Computed values

LiNbO3 (space group R3c) (LiNbO3-type structure, in tension along [0001], other stresses relaxed) was studied in r2SCAN meta-GGA (remark: past the first instability in r2SCAN), where its minimum phonon frequency over q-points commensurate with a small supercell at a tensile strain of 12.5% (excluding acoustic modes at Γ, imaginary given as negative) equals 2.80 THz, its minimum phonon frequency over q-points commensurate with a small supercell at a tensile strain of 15% (excluding acoustic modes at Γ, imaginary given as negative) equals 2.31 THz and its minimum phonon frequency over q-points commensurate with a small supercell at a tensile strain of 17.5% (excluding acoustic modes at Γ, imaginary given as negative) equals 1.62 THz.

Within r2SCAN meta-GGA, cubic C (carbon) (space group Fd-3m, cubic) (stretched along [211], otherwise unconstrained) is found to have a minimum phonon frequency over q-points commensurate with a small supercell at a tensile strain of 12.5% (excluding acoustic modes at Γ, imaginary given as negative) of 14.29 THz.

cubic Ta (tantalum) (space group Im-3m, cubic) (under uniaxial strain perpendicular to (111), in-plane lattice parameters fixed) was studied in r2SCAN meta-GGA, where its minimum phonon frequency over q-points commensurate with a small supercell at a tensile strain of 21% (excluding acoustic modes at Γ, imaginary given as negative) equals 0.86 THz and its minimum phonon frequency over q-points commensurate with a small supercell at a tensile strain of 24% (excluding acoustic modes at Γ, imaginary given as negative) equals 0.07 THz.

Within r2SCAN meta-GGA, CoSi2 (space group Fm-3m) (fluorite-type structure, in shear on (001) along [110], other stresses relaxed) (remark: past the first instability in r2SCAN) is found to have a lowest phonon frequency on a small supercell's q-grid at shear strain γ = 14% (zone-center acoustic modes omitted, negative for an unstable mode) of -1.75 THz.